Computed values

Formula	Symmetry	System	Functional	Remark	Result
amorphous SiO2 with 4.1 OH per nm²	-	band of the bend of CH bonded to two C (mixed with the C-C stretch of CH bonded to two C; the highest in wavenumber of 6 such; one mode per cell) at the reacting site after the step O-H* + SiPh(OMe)3 → O-SiPh(OMe)2* + MeOH, 1.5 nm² cell	r²SCAN+rVV10	not checked against measurements; one small patch, and a learned potential made the glass; the product may have lower forms	infrared intensity (per cell, field normal to the surface) 0.1 km/mol
H–O bond cleavage (OH* → H* + O*) on Si-terminated C49-TiSi₂(021) in the a < c < b axis setting	-	-	optB88-vdW//rev-vdW-DF2	the same calculation in rev-vdW-DF2 missed its lab check	activation barrier from the adsorbed reactant 0.84 eV
gaseous C2H5F⁺	-	doublet, cation of: fluoroethane	ωB97X-D3(BJ)	-	shortest C-H bond length 1.088 Å; longest C-H bond length 1.093 Å; C-C distance 1.879 Å; C-F bond length 1.290 Å
Si(100) (2×1) reconstructed surface with every dimer atom capped by one H	-	reaction Mo(PhEt)2 → Mo(PhEt)* + PhEt (with further changes of bonds; Mo(PhEt)2 = bis(ethylbenzene)molybdenum), lateral cell area 1.18 nm², under 10 Pa of gas	transition-state theory on r²SCAN+rVV10	this method missed its lab check on sticking probabilities; a lower path may exist; a structure isn't fully relaxed; from a constrained structure, not a true saddle; with estimated vibrations	log10 of the reaction probability per collision (250 °C) -19.6
electron-impact ion-pair formation from gas-phase CoCl₂(OH) giving CoCl(OH)⁺ and Cl⁻	-	-	B2GP-PLYP-D3(BJ)//ωB97X-D3(BJ)	not checked against measurements	thermochemical threshold energy at 0 K 8.34 eV
gaseous CrBr2	-	name: chromium dibromide	ωB97X-D3(BJ)	-	harmonic wavenumber (mode 1 of 3 in ascending order) 34 cm-1; harmonic wavenumber (mode 2 of 3 in ascending order) 241 cm-1; harmonic wavenumber (mode 3 of 3 in ascending order) 398 cm-1
gaseous InHCl	-	name: chlorohydridoindium	ωB97M-V without VV10//ωB97X-D3(BJ)	not checked against measurements	mean static electronic polarizability 8.72 Å³
cubic CoSi₂ (cobalt disilicide)	No. 225	substitutional Cu impurity at the Si site	LAK + defect scattering theory	not checked against measurements	residual resistivity in the dilute limit 19.4 μΩ cm per at.%
pristine W(110)	-	Si atom (in H7NSi3; bonded to 3 H and N, and to 2 W of the surface) of reacted trisilylamine (split into H8NSi3 (on W) and H (on W)), coverage = 0.88/nm2	RPBE ΔSCF on r²SCAN+rVV10 geometries	not checked against measurements; other products may be lower	core-level Si 2p3/2 binding-energy shift (relative to Si bonded to 3 H and N in gaseous SiH3(NSi2H6), after adding the adsorbate-free surface's work function) -1.91 eV
electron-induced dipolar dissociation of gaseous MoO₂H₂ into H⁻ and rearranged MoO₂H⁺	-	-	PBE0-D3(BJ)//ωB97X-D3(BJ)	not checked against measurements	thermochemical threshold energy at 0 K 10.23 eV
Ti(N(CH3)2)CpN adsorbed on N/Ti-terminated TiN(100)	-	-	optB88-vdW//rev-vdW-DF2	the same calculation in rev-vdW-DF2 missed its lab check	formation energy (against Ti(s), CH4(g), NH3(g) and H2(g)) 3.80 eV
H2O impurity (one molecule, intact or as two OH) in underdense amorphous InGaZnO₄ (4.75 g/cm³)	-	sites beside voids, averaged	HSE06 (relaxed in HSE06)	a learned potential made the glass; not checked against measurements, and a related check on crystals missed	energy as two hydroxyls less that as the whole molecule -0.47 eV
clean (001)-oriented slab of monoclinic HfO₂	-	etch step *HfF2 + HF(g) → *HfF2-F + H (on 1 O) (HF splitting its H-F bond; once the site has reacted with 2 HF), periodic surface cell, 1.06 nm² in area	ωB97M-V//r²SCAN+rVV10	not checked against measurements; the surface is metastable, as it has a lower form	adsorption energy before reaction (negative if bound) -0.61 eV
pristine Ru(0001)	-	Mo atom (in MoO2; bonded to 2 O, and to 2 Ru of the surface) of the adsorbed product of the step MoO2Cl* → MoO2* + Cl* (earlier: MoO2Cl2 dissociates at its bond to Cl), coverage = 0.99/nm2	RPBE ΔSCF on r²SCAN+rVV10 geometries	its lab check passed, but had no case like this; its calibration, in a metal, may not carry over; the product may have lower forms; less sure for a transition metal in a compound	core-level Mo 3d5/2 binding energy (from the Fermi level, calibrated to one measured line) 228.60 eV
one H2 molecule on free-standing graphene with a divacancy	-	-	r²SCAN+rVV10	r2SCAN+rVV10 missed its lab check on the few such cases measured; bonds of the sheet break open; one such state, which may not be the lowest	energy relative to the free gas (dissociated and chemisorbed) -2.47 eV
pristine Co(0001)	-	C atom (bonded to H and 2 C, and to Co of the surface; one of 3 alike) of intact adsorbed benzene, coverage = 1.19/nm2	r²SCAN+rVV10	-	bond length C-H 1.08 Å; bond length C-C 1.44 Å; bond length C-Co (to the surface) 2.01 Å; height above the adsorbate-free surface's top heavy atom 2.1 Å
Rh(100) with C at the transition state for inward diffusion	-	carbon coverage 1.7 nm⁻², connecting the most favorable sites at most 2.15 Å and 2.15–4.3 Å beneath the surface	rev-vdW-DF2	-	height of C above the clean surface's top atoms -2.38 Å; distance from C to the nearest Rh 1.83 Å; Bader charge of C -0.38 e
electron-impact ion-pair formation from gas-phase ZrH₃(SH) giving ZrH₂(SH)⁺ and H⁻	-	-	PBE0-D3(BJ)//ωB97X-D3(BJ)	not checked against measurements	thermochemical threshold energy at 0 K 9.50 eV
dissociative electron attachment to gas-phase SiCl₂(NCO) producing SiCl₂⁻ and NCO	-	-	r²SCAN-D4//ωB97X-D3(BJ)	not checked against measurements	thermochemical threshold energy at 0 K 2.02 eV
hexagonal Zr₂NiP₂	No. 194	r2SCAN-optimized geometry	GGA-PBEsol	-	ballistic conductance per area (across the (0001) plane) 0.165 ×10¹⁵ S/m²; ballistic conductance per area (across the (10-10) plane) 0.172 ×10¹⁵ S/m²; ballistic conductance per area (across the (11-20) plane) 0.170 ×10¹⁵ S/m²; ballistic conductance per area (across the (10-11) plane) 0.173 ×10¹⁵ S/m²
AlH(N(CH₃)₂)2 adsorbed on the (110) surface of RhAl terminated by both Al and Rh	-	-	detailed balance with unit sticking on RPBE//rev-vdW-DF2	the same calculation in rev-vdW-DF2 missed its lab check on binding energies	log10 of the desorption rate constant in s⁻¹ (200 °C) 0.4; log10 of the desorption rate constant in s⁻¹ (300 °C) 3.7; log10 of the desorption rate constant in s⁻¹ (400 °C) 6.0
interstitial O₂ molecule in a-InGaZnO of composition In:Ga:Zn = 1:4:1	-	void-adjacent site, q = 0 geometry: triplet O₂, no metal bond on one O, d(O–In) = 2.62 Å for the other, E_F = E_CBM, referenced to gas-phase O₂	HSE	a learned potential made the glass; not checked against measurements, and a related check on crystals missed; without dispersion; one site in one model	formation energy (charge -1) 0.42 eV; formation energy (charge -2) -0.41 eV
Mg-substituted ZnO in the layered hexagonal phase, kept flat, with Mg at 58.3% cation-site occupancy	-	cell and ions relaxed to zero stress, single Mg₂₈Zn₂₀O₄₈ SQS cell	DFT-LDA	not checked against measurements	lattice constant a 3.428 Å; lattice constant c 4.225 Å
alpha-Al2O3	R-3c	vacancy of O, charge +1, spin 1/2, about C2 symmetry, nucleus: O with 4 Al at 1.84 to 2.01 Å, 1.95 Å from the atom with the most spin, mean of 2 alike	HSE	-	principal ¹⁷O hyperfine value (smallest in size) -21.9 MHz; principal ¹⁷O hyperfine value (middle in size) -22.0 MHz; principal ¹⁷O hyperfine value (largest in size) -35.1 MHz; core-polarization part of the isotropic ¹⁷O hyperfine coupling 2.97 MHz
amorphous oxide with a metal composition of In:Ga:Zn = 4:2:3	-	O atom (neighbours Ga at 1.86 Å (which has 4 O), Zn at 1.92 Å (4 O), Zn at 2.05 Å (5 O); 2.64 Å from the defect) at an O vacancy holding one H (charge -1; as H on metal; the missing O was bonded to 1 In, 1 Ga and 1 Zn; nearest metals Zn at 1.8 Å, In at 1.8 Å, In at 2.8 Å, In at 2.9 Å and Ga at 3.1 Å)	HSE06 on r²SCAN geometries	such values missed their lab check; a learned potential made the glass; metals trap two of the electrons, and in HSE06 such forms are almost never as stable as charge +1; the sign means little, as η is near 1	quadrupole coupling C_Q of ¹⁷O 5.50 MHz; field-gradient asymmetry η 0.91
O vacancy in amorphous In–Ga–Zn–O with a cation ratio In:Ga:Zn of 3:1:1	-	structure 6, 168 atoms per cell	HISS	a learned potential made the glass; not checked against measurements	transition level below conduction band (+2/0, between each charge's most stable site) -0.20 eV
anatase-type TiO₂ with a clean exposed (101) plane	-	ordered monolayer of the alcohol C12H26O (R-OH → RO* + H*, R = dodecyl, H* on a surface anion), coverage 2.58 molecules nm⁻², 1 per surface cell	rev-vdW-DF2	this kind of calculation missed its lab check; such tilts were far too large; protons moved, so the layer isn't quite the equation's product	tilt of the tails from the surface normal 64 degrees
a shorted capacitor of wurtzite Ga0.67Sc0.33N (0001) between Al(111) electrodes	-	8 cation planes thick, ordered alloy with zigzag chains of the rarer cation, fcc Al strained to fit the film, single domain	r²SCAN+rVV10	this method missed its lab check; an electrode reconstructed; an interface reacted; includes any change in the interface's bonding	change in the electron barrier on polarization switching (pointing away from the electrode minus toward it) -0.28 eV; change in the electron barrier on polarization switching (pointing away from the electrode minus toward it, scaled to a thick film) -0.27 eV; effective screening length -0.010 Å
aqueous cleavage of the Si-N bond of Si(OH)3-NHSiH3 (a cluster model of silicon nitride) by H2O2 (keeping its O-O bond)	-	explicit solvation by 3 further H2O, 1 mol dm⁻³ etchant, associative mechanism as an alternative to the lowest route found	ωB97M-V/C-PCM//B3LYP-D4	this method missed its lab check; ωB97M-V's Si-N barriers are far below those from measured etch rates	Gibbs energy barrier at 25 °C (largest rise from the reactants or any minimum reached first) 98.4 kJ/mol
bare W(110) surface relative to amorphous SiO₂ with 4.1 OH nm⁻²	-	initial uptake of isopropoxodimethylaluminium after the inhibitor (dimethylamino)trimethylsilane (100 Pa; a layer with a one-molecule gap in each cell wherever it stays), P_prec = 10 Pa	transition-state theory on optB88-vdW//r²SCAN+rVV10 (no better than guessing on published processes)	r2SCAN+rVV10 missed its lab check on sticking probabilities; first steps on ideal surfaces, not a film's selectivity; one patch of a glass that a learned potential made; the reference surface relaxed to a lower form; the slab has a lower form; this approach missed its lab check on selectivity; uptake on SiO2 is rough; uptake on W(110) may be too high	log10 of the uptake rate on W(110) over that on SiO2 (150 °C) 0.0; log10 of the uptake rate on W(110) over that on SiO2 (250 °C) 0.1
hydroxylated monoclinic ZrO₂(1̄11) with 4.5 bridging OH nm⁻²	-	HfCl4 adsorbed on a full inhibitor layer of (dimethylamino)trimethylsilane (bound by SiMe3(NMe2) + H* → SiC3H9* + C2H7N; 3.0 per nm²), less one molecule per cell,, lateral cell area 1.33 nm², under 10 Pa of gas	transition-state theory on optB88-vdW//r²SCAN+rVV10	not checked against measurements; with estimated vibrations	log10 of the equilibrium fractional coverage by the intact molecule, ignoring reactions (250 °C) 0.0
CCC adsorbed on Si-terminated TiSi(210) (axes b < c < a)	-	-	rev-vdW-DF2	this method missed its lab check	formation energy (against CH4(g) and H2(g)) 4.86 eV